First-principles data

| compound | symmetry | case | theory | remark | result |
|---|---|---|---|---|---|
| rock-salt VC | - | - | RPBE//rev-vdW-DF2 | not checked against measurements | harmonic formation enthalpy at 298 K -0.436 eV atom⁻¹ |
| the second transition state in the aqueous cleavage of the Si-N bond of Si(NH2)3-N(SiH3)2 (a cluster model of silicon nitride) by water (helped by H2PO4⁻) | - | 3 further explicit waters, etchant at 1 mol/L, associative path; at this point: H transfer | B3LYP-D4/C-PCM | - | Si(central)–N(leaving) bond length 1.771 Å; magnitude of the unstable-mode frequency 579 cm⁻¹ |
| dried amorphous SiO2, with strained, exposed Si and 1.4 free OH per nm² | - | C atom (bonded to H, 2 C and N; one of 2 alike) of intact adsorbed SiH3(NiPr2), coverage 0.69 per nm² | r²SCAN ΔSCF on r²SCAN+rVV10 geometries | its lab check passed, but had no case like this; one small patch, and a learned potential made the glass; the surface is metastable, as it has a lower form; at best metastable, as a reacted form is lower | binding energy E<sub>b</sub> of the carbon 1s level with respect to the vacuum level of the surface without adsorbates (calibrated to one measured line) 291.88 eV |
| the gas-phase dissociative electron attachment e⁻ + TeH(vinyl) → Te(vinyl)⁻ + H | - | - | B2GP-PLYP-D3(BJ)//ωB97X-D3(BJ) | not checked against measurements | thermochemical reaction threshold ΔE(0 K) 0.68 eV |
| bare W(110) versus amorphous Si3N4 with 4.3 NH2 and 4.3 NH per nm² | - | initial uptake of bis(tert-butylimido)bis(dimethylamido)molybdenum after the inhibitor butanal (100 Pa; a full layer wherever it stays), precursor at 10 Pa | transition-state theory on r²SCAN+rVV10 (no better than guessing on published processes) | this method missed its lab check on sticking probabilities; first steps on ideal surfaces, not a film's selectivity; one patch of a glass that a learned potential made; the slab has a lower form; this approach missed its lab check on selectivity; uptake on W(110) is rough | log10[uptake rate on W(110) / uptake rate on Si<sub>3</sub>N<sub>4</sub>] at 150 °C -39.3; log10[uptake rate on W(110) / uptake rate on Si<sub>3</sub>N<sub>4</sub>] at 250 °C -32.1; log10[uptake rate on W(110) / uptake rate on Si<sub>3</sub>N<sub>4</sub>] at 350 °C -28.1 |
| AlCl3(ads) on clean Ta(110) | - | coverage 0.81 per nm², reacted: split into Al (on Ta) and 3 × Cl (on Ta), 3 Al-Cl bonds opened | r²SCAN+rVV10 | - | nonlocal dispersion contribution to the adsorption energy -0.65 eV |
| amorphous oxide with a metal composition of In:Ga:Zn = 1:4:1 | - | Ga atom (neighbours O at 1.84, 1.85, 1.89 and 1.95 Å; nearest metal Zn at 3.09 Å; 2.03 Å from the defect) at an O vacancy (charge +1; the missing O was bonded to 3 Ga; nearest metals Ga at 1.8 Å, Ga at 2.0 Å, Ga at 2.2 Å, Ga at 3.1 Å and Zn at 3.1 Å) | LAK on r²SCAN geometries | not checked against measurements; a learned potential made the glass; it may ionize in a larger cell; the isotropic part lacks core polarization; this form is never the stable one in HSE06 | isotropic average Tr(A)/3 of the ⁶⁹Ga hyperfine tensor 131 MHz; smallest-magnitude principal component of the ⁶⁹Ga HFC tensor 126 MHz; ⁶⁹Ga HFC tensor principal value of intermediate magnitude 127 MHz; ⁶⁹Ga hyperfine coupling A<sub>zz</sub> (largest-magnitude principal value) 140 MHz |
| β-Si<sub>3</sub>N<sub>4</sub> (0001) surface with NH<sub>2</sub> and NH densities of 6.0 and 6.0 nm⁻², respectively | - | reaction N-H* + Si2H6 → N-SiH3* + SiH4 (first ligand exchange), surface supercell of 1.50 nm² | transition-state theory on ωB97M-V//r²SCAN+rVV10 | r2SCAN+rVV10 missed its lab check on barriers | log10 r (r in s⁻¹ per free site), from the gas phase at 1 Torr and 100 °C -12.0; log10 r (r in s⁻¹ per free site), from the gas phase at 1 Torr and 200 °C -9.1; log10 r (r in s⁻¹ per free site), from the gas phase at 1 Torr and 300 °C -7.2; log10 r (r in s⁻¹ per free site), from the gas phase at 1 Torr and 400 °C -5.8; log10 of the rate constant in s⁻¹ from the adsorbed state at 100 °C -5.9; log10 of the rate constant in s⁻¹ from the adsorbed state at 200 °C -2.1 |
| lutetium platinum phosphide LuPtP | P-6m2 | r2SCAN-relaxed structure | r²SCAN + SOC | the lattice has imaginary phonons at 295 K in one or more functionals | ballistic-limit conductance per cross-sectional area, current crossing the (0001) plane 0.451 ×10¹⁵ S/m²; ballistic-limit conductance per cross-sectional area, current crossing the (10-10) plane 0.427 ×10¹⁵ S/m²; ballistic-limit conductance per cross-sectional area, current crossing the (11-20) plane 0.427 ×10¹⁵ S/m²; ballistic-limit conductance per cross-sectional area, current crossing the (10-11) plane 0.490 ×10¹⁵ S/m² |
| low-density a-InGaZnO<sub>4</sub> (ρ = 5.53 g/cm³) | - | Zn atom (bonded to 4 O; 3.61 Å from the defect) at interstitial H (charge +1; as a hydroxyl; nearest metals Zn at 2.5 Å, In at 2.6 Å, In at 2.6 Å, In at 2.7 Å and Ga at 2.9 Å) | r²SCAN | such values missed their lab check; a learned potential made the glass | C_Q (e²qQ/h) of ⁶⁷Zn 20.9 MHz; quadrupole asymmetry parameter η 0.89 |
| B at the Σ11(332)[1-10] STGB in bcc Mo | - | with 1.07 solute atoms per square nanometre | RPBE | the same calculation in r2SCAN missed its lab check | minimum segregation energy over all sites, relative to the most stable bulk Mo site (negative if bound) -2.07 eV |
| corundum (Al<sub>2</sub>O<sub>3</sub>) | - | F at the O position paired with a vacancy on the Al sublattice, charge -1, spin 1/2, about C1 symmetry, nucleus: Al with 6 O at 1.75 to 2.08 Å, 1.94 Å from the atom with the most spin | r²SCAN on HSE06 geometries | - | quadrupole coupling constant C<sub>Q</sub>(²⁷Al) -5.62 MHz; integrated spin magnetization in the atom's Voronoi volume -0.006 electrons |
| the reaction SiHCl2* → SiHCl* + Cl* on Si-terminated tetragonal WSi2(112) | - | - | r²SCAN+rVV10//rev-vdW-DF2 | the same calculation in rev-vdW-DF2 missed its lab check; the surface itself rearranges | forward activation barrier from the adsorbed reactant 0.62 eV |
| fluorinated w-ZnO(10-10) (11.9 F/nm²) | - | reaction Zn* + 2 F* + 2 CH3CN(g) → Zn vacancy + ZnF2(CH3CN)2(g) at a top Zn atom (originally bonded to 4 F and 1 O), cell area 1.34 nm² | ωB97M-V//r²SCAN+rVV10 | not checked against measurements; the surface is metastable, as it has a lower form | total reaction energy per atom removed 1.56 eV |
| gas-phase electron-impact dissociative ionization e + SiFClBrI → SiFClI⁺ + Br + 2e | - | - | PBE0-D3(BJ)//ωB97X-D3(BJ) | not checked against measurements | thermochemical reaction threshold ΔE(0 K) 11.75 eV |
| isolated slab with 6 metal-atom layers built from bulk P42/nmc ZrO<sub>2</sub> in the (101) orientation | - | indexed on a 3.6 × 3.6 × 5.2 Å cell, 1×2 cell, bare, doped with 2 Y for Zr and 1 O vacancy per 91 Å² cell, dopants in the second cation layer | r²SCAN+rVV10 | not checked against measurements | energy to dissolve bixbyite Y<sub>2</sub>O<sub>3</sub> in the host and precipitate monoclinic ZrO<sub>2</sub> -0.559 eV per Y; doping-induced change in the vacuum level difference (dopant-side surface minus opposite surface) -0.54 eV |
| bare Ru(0001) surface relative to amorphous TiO<sub>2</sub> with 4.1 OH nm⁻² | - | initial uptake of tricarbonyl(trimethylenemethane)ruthenium after the inhibitor butanal (100 Pa; a layer with a one-molecule gap in each cell wherever it stays), 10 Pa precursor partial pressure | transition-state theory on optB88-vdW//r²SCAN+rVV10 (no better than guessing on published processes) | r2SCAN+rVV10 missed its lab check on sticking probabilities; first steps on ideal surfaces, not a film's selectivity; one patch of a glass that a learned potential made; the limits are for a further step that takes 1 s or no time; this approach missed its lab check on selectivity; uptake on Ru(0001) is rough; uptake on TiO2 is rough | log10 uptake-rate ratio, Ru(0001) over TiO<sub>2</sub>, at 350 °C (lower bound) 2.2; maximum log10 ratio of uptake rates, Ru(0001) over TiO<sub>2</sub>, at 350 °C (upper bound) 4.2 |
| the reaction CH3CH2CH* → CH3CH2C* + H* on Si/Ti-terminated C54-TiSi2(131) (axes a < b < c) | - | - | harmonic transition-state theory on r²SCAN+rVV10//rev-vdW-DF2 | the same calculation in rev-vdW-DF2 missed its lab check on barriers | decadic logarithm of the forward rate coefficient in s⁻¹ at 200 °C 4.6; decadic logarithm of the forward rate coefficient in s⁻¹ at 300 °C 6.1; decadic logarithm of the forward rate coefficient in s⁻¹ at 400 °C 7.1; log₁₀(k_−1/s⁻¹), reverse step, per site with θ = 1 for each reacting adsorbate, T = 300 °C 7.7 |
| an isolated pair of neutral Y and Ba atoms | - | lowest electronic state found, head-on collision, by centre-of-mass energy | scalar-relativistic ωB97M-V | not checked against measurements | minimum internuclear distance at a collision energy of 1000 eV 0.707 Å; minimum internuclear distance at a collision energy of 3000 eV 0.503 Å |
| 2×1-reconstructed Si(100) with both atoms of each dimer terminated by one H apiece | - | MoO2Cl2 adsorbed, supercell area of 1.18 nm² | r²SCAN+rVV10 | a lower, reacted state exists | change in the cell's dipole moment on adsorption (positive if its positive end points outward) -0.04 e Å; ΔE<sub>ZPE</sub> of adsorption 0.01 eV |
| the aqueous equilibrium [Pb(H2O)6]²⁺ + NO3⁻ ⇌ [Pb(NO3)(H2O)4]⁺ + 2 H2O | - | ligand, in any protonation state: nitrate | PBE0-D3(BJ)/SMD//B3LYP-D4 with no outer waters | the same calculation in ωB97M-V/SMD missed its lab check; the method's mean absolute error on like measurements is 8.8 log units | log K for binding at 25 °C 1.3 |
| SiO<sub>2</sub> film on the Si(001) substrate in model 3 | - | Si atom (bonded to 3 O at 1.62 to 1.63 Å and 1 Si at 2.33 Å; 0.5 Å into the Si from the interface) in a stack | HSE | one small model of the interface | q<sub>IAO</sub>(Si) in the ground state 1.45 e |
| m-HfO<sub>2</sub> | - | Si at the Hf position, ground-state structure at each charge state q | HSE | the supercell may bias an open shell's anisotropy; not checked against measurements | slope of defect formation energy vs. (001) biaxial tensile strain, charge state +1, Fermi level at VBM 212 meV/%; formation energy change per unit tensile strain under [100] uniaxial stress, q = +1, E<sub>F</sub> at the valence band maximum 81 meV/% |
| surface reaction NH<sub>2</sub>* + O* ⟶ NH* + OH* on the N/Ti-terminated TiN(100) slab | - | - | harmonic transition-state theory on r²SCAN+rVV10//rev-vdW-DF2 | the same calculation in rev-vdW-DF2 missed its lab check on barriers | 200 °C forward rate constant per site at unit coverages, log10(k/s⁻¹) 6.3; 300 °C forward rate constant per site at unit coverages, log10(k/s⁻¹) 7.3; 400 °C forward rate constant per site at unit coverages, log10(k/s⁻¹) 8.0; log₁₀(k_−1/s⁻¹), reverse step, per site with θ = 1 for each reacting adsorbate, T = 300 °C 12.5 |